DFT results

compound	symmetry	theory	ΔE(VB1–VB2) [eV]
C8H8N2Se	P21/c	r²SCAN+rVV10	0.00
In2Cd3S6	R3	r²SCAN+rVV10	0.00
C18H15Cl3O2	P-1	r²SCAN+rVV10	0.11
NaPrO2	I41/amd	DFT-r2SCAN	0.00
Bi2ErO4Br	P4/mmm	DFT-r2SCAN	0.72
Na2RbPO4	I-42m	DFT-r2SCAN	0.00
LiK2CsH4	Cmcm	DFT-r2SCAN	0.00
TiPrCsSe4	P21/m	r²SCAN+rVV10	0.01
C19H16N2OS	P1	r²SCAN+rVV10	0.29
AuYSrTe3	P21/m	r²SCAN+rVV10	0.28
copper(I) vanadate	I-42m	DFT-r2SCAN	0.34
SnSbSe	R-3m	r²SCAN+rVV10	0.89
C9H17B10NO	P-1	r²SCAN+rVV10	0.01
SnGaO2F	P4mm	DFT-r2SCAN	2.87
C6H6BrCdNO3	P-1	r²SCAN+rVV10	0.00
C16H10O4	P21/c	r²SCAN+rVV10	0.22